tetragonal hafnium titanate (No. 88) was studied in r2SCAN + SOC, where its valence spin splitting equals 0.00 meV, its valence spin splitting coefficient α equals 0.00 eV Å, its conduction spin splitting equals 0.00 meV and its conduction spin splitting coefficient α equals 0.00 eV Å.

orthorhombic Y2LaSi4 (No. 71) was studied in r2SCAN, where its formation energy equals -0.83 eV/atom.

tetragonal Al4AgPt3Ca2 (No. 115) was studied in r2SCAN, where its calculated band gap equals 0.00 eV.

Within r2SCAN+rVV10, C19H15O2P (P-1) is found to have an electron density of states mass of 9.2 m_e, an effective density of conduction states at 300 K of 7e+20 per cm³, a distance to the next conduction band of 0.08 eV, a hole mass of 5.4 m_e, a hole density of states mass of 6.3 m_e and an effective density of valence states at 300 K of 3.9e+20 per cm³.

trigonal Ga2GeBr6Cl2 (No. 147) was studied in r2SCAN+rVV10, where its energy above hull equals 38 meV/atom, its cohesive energy equals 2.87 eV/atom and its density equals 3.56 g/cm³.

rhombohedral AlPdNiLa (No. 160) was studied in r2SCAN, where its formation energy equals -0.68 eV/atom.

Within r2SCAN+U+rVV10, trigonal NpFeI6 (No. 162) is found to have a site moments (Np) of 3.16 μB.

hexagonal NbKS2 (No. 194) was studied in r2SCAN, where its electron mass (in the ab plane) equals 1.0 m_e and its electron mass (along c) equals 0.68 m_e.